DFT results

Rh3 Si1 Y2 (R-3m), neutral yttrium vacancy, 24-atom simulation cell | r²SCAN | mean outward shift of the defect site's first shell of neighbours: -0.052 Å | largest shift of a host atom: 0.607 Å
C6 Nb1 Ti5 (P2/m), neutral niobium antisite on the titanium site (site 2 of 3), 24-atom simulation cell | r²SCAN | mean outward shift of the defect site's first shell of neighbours: 0.019 Å | largest shift of a host atom: 0.022 Å
At1 Br1 Ge1 (P3m1), neutral astatine vacancy, 27-atom simulation cell | r²SCAN+rVV10 | mean outward shift of the defect site's first shell of neighbours: -0.207 Å | largest shift of a host atom: 0.370 Å
B1 Cu1 S1 Se1 (I2_12_12_1), neutral sulfur antisite on the boron site, 32-atom simulation cell | r²SCAN | mean outward shift of the defect site's first shell of neighbours: 0.298 Å | largest shift of a host atom: 0.634 Å
Ni7 W1 (P-6m2), neutral nickel vacancy (site 1 of 3), 24-atom simulation cell | r²SCAN | mean outward shift of the defect site's first shell of neighbours: -0.016 Å | largest shift of a host atom: 0.023 Å
Ir3 Ti4 (P-1), neutral iridium vacancy (site 3 of 3), 28-atom simulation cell | r²SCAN | mean outward shift of the defect site's first shell of neighbours: -0.034 Å | largest shift of a host atom: 0.196 Å
MnPt14Pd (P4/mmm), neutral Pd-on-Pt antisite (site 2 of 5), 32-atom cell | r²SCAN | mean outward shift of the defect site's first shell of neighbours: -0.001 Å | largest shift of a host atom: 0.005 Å
ordered In0.5Al0.5P (Cm), neutral indium vacancy (site 3 of 3), 36-atom simulation cell | r²SCAN | mean outward shift of the defect site's first shell of neighbours: -0.813 Å | largest shift of a host atom: 2.370 Å
C6 Hf4 Nb1 Ti1 (P3m1), neutral niobium antisite on the titanium site, 48-atom simulation cell | r²SCAN | mean outward shift of the defect site's first shell of neighbours: 0.012 Å | largest shift of a host atom: 0.026 Å
As6 Co1 Pd1 (C2/m), neutral arsenic vacancy (site 2 of 4), 32-atom simulation cell | r²SCAN | mean outward shift of the defect site's first shell of neighbours: -0.031 Å | largest shift of a host atom: 0.267 Å
FeNbF6 (Fm-3m), neutral Nb vacancy, 32-atom cell | r²SCAN | mean outward shift of the defect site's first shell of neighbours: 0.244 Å | largest shift of a host atom: 0.245 Å
ordered Ga0.75Al0.25As0.875Sb0.125 (Pmm2), neutral aluminum vacancy, 32-atom simulation cell | r²SCAN | mean outward shift of the defect site's first shell of neighbours: -0.104 Å | largest shift of a host atom: 0.178 Å
Mg2 O3 V1 (C2/m), neutral oxygen vacancy (next to 3 Mg and 3 V), 48-atom simulation cell | GGA-PBEsol | mean outward shift of the defect site's first shell of neighbours: -0.081 Å | largest shift of a host atom: 0.279 Å
YCuAl2 (C2/m), neutral Al vacancy, 36-atom cell | r²SCAN | mean outward shift of the defect site's first shell of neighbours: -0.014 Å | largest shift of a host atom: 0.150 Å
Al3 Ce1 Ni2 (P6/mmm), neutral cerium antisite on the nickel site, 36-atom simulation cell | r²SCAN | mean outward shift of the defect site's first shell of neighbours: 0.243 Å | largest shift of a host atom: 0.255 Å
ordered In0.625Al0.375P (Cm), neutral indium vacancy (site 3 of 5), 32-atom simulation cell | r²SCAN | mean outward shift of the defect site's first shell of neighbours: -0.013 Å | largest shift of a host atom: 0.177 Å
monazite-type PbSeO4, neutral oxygen vacancy (site 3 of 4), 24-atom simulation cell | HSE | mean outward shift of the defect site's first shell of neighbours: -0.203 Å | largest shift of a host atom: 0.515 Å
Sr5Ga2Al3Sn (P-6m2), neutral Al-on-Ga antisite, 33-atom cell | r²SCAN | mean outward shift of the defect site's first shell of neighbours: 0.012 Å | largest shift of a host atom: 0.053 Å
Ca2 Ga3 Si1 Zn4 (P-4m2), neutral zinc vacancy (site 3 of 3), 30-atom simulation cell | r²SCAN | mean outward shift of the defect site's first shell of neighbours: -0.460 Å | largest shift of a host atom: 2.360 Å
Ba2Au4AgSi3 (P-4m2), neutral Ba vacancy, 30-atom cell | r²SCAN | mean outward shift of the defect site's first shell of neighbours: -0.080 Å | largest shift of a host atom: 0.843 Å
Cr1 Ir1 Pt2 (P4/mmm), neutral iridium vacancy, 32-atom simulation cell | GGA-PBEsol | mean outward shift of the defect site's first shell of neighbours: -0.022 Å | largest shift of a host atom: 0.048 Å
S2 Se2 V1 W1 (P3m1), neutral sulfur antisite on the tungsten site (next to 6 Se), 36-atom simulation cell | r²SCAN+D3(BJ) | mean outward shift of the defect site's first shell of neighbours: 0.107 Å | largest shift of a host atom: 0.213 Å
In1 Pd6 Sb1 (P-6m2), neutral palladium vacancy (site 1 of 2), 24-atom simulation cell | r²SCAN | mean outward shift of the defect site's first shell of neighbours: -0.037 Å | largest shift of a host atom: 0.093 Å
Ge1 Hf2 Sb1 (P6_3/mmc), neutral germanium antisite on the hafnium site, 32-atom simulation cell | r²SCAN | mean outward shift of the defect site's first shell of neighbours: 0.010 Å | largest shift of a host atom: 0.053 Å